{"compound": "hydroxylated monoclinic HfO2(-111), with 2.3 terminal OH and 2.3 bridging OH per nm²", "system": "surface Hf atom (bonded to 6 O, and to N of the adsorbate; 1.8 Å below the adsorbate-free surface's top heavy atom; one of 2 alike) beside the adsorbed product of the step O-H* + Sb(NMe2)3 → O-Sb(NMe2)2* + HNMe2, coverage 0.76 per nm²", "method": "r²SCAN on r²SCAN+rVV10 geometries", "remark": "the product may have lower forms", "Bader charge of Hf (ground state) [e]": 2.65, "range of the initial-state Hf 4f7/2 shifts over the like atoms (highest less lowest) [eV]": 0.12}